formula, space group, case, method, result
tetragonal BaMg2Sb2, I4/mmm, "(0 0 1) surface, outermost layer half a layer of Ba, subsurface Sb", r2SCAN+rVV10, outward displacement of the outermost Ba atoms relative to the slab centre -0.75 Å
Gd6MoO12, R-3, "(0001) surface, ending in 3 O over 3 O and 3 Gd", r²SCAN, outward displacement of the outermost O atoms relative to the slab centre -0.11 Å
tetragonal W5Ge3, I4/mcm, "(1 0 0) surface, outermost layer W, subsurface Ge", r²SCAN, outward displacement of the outermost W atoms relative to the slab centre -0.42 Å
triclinic Sc2V3O8, P-1, "(0 1 -1) surface, outermost layer O, subsurface O and ScV", r2SCAN+U, outward displacement of the outermost O atoms relative to the slab centre 0.03 Å
tetragonal MgCo2B2, I4/mmm, "(0 0 1) surface, outermost layer half a layer of Mg, subsurface B", r²SCAN, outward displacement of the outermost Mg atoms relative to the slab centre -0.21 Å
orthorhombic Sn2IF3, Cmcm, "(1 0 0) surface, outermost layer Sn2IF3, subsurface Sn2IF3", r²SCAN, outward displacement of the outermost Sn atoms relative to the slab centre -0.16 Å; outward displacement of the outermost F atoms relative to the slab centre -0.02 Å; outward displacement of the outermost I atoms relative to the slab centre -0.13 Å
LaZnSbO, P4/nmm, "(100) surface, ending in LaZnSbO over LaZnSbO", r²SCAN, outward displacement of the outermost La atoms relative to the slab centre -0.24 Å; outward displacement of the outermost Zn atoms relative to the slab centre -0.27 Å; outward displacement of the outermost Sb atoms relative to the slab centre 0.24 Å; outward displacement of the outermost O atoms relative to the slab centre -0.24 Å
TiO2-II, Pbcn, "(110) surface, ending in O over Ti", r²SCAN, outward displacement of the outermost O atoms relative to the slab centre -0.08 Å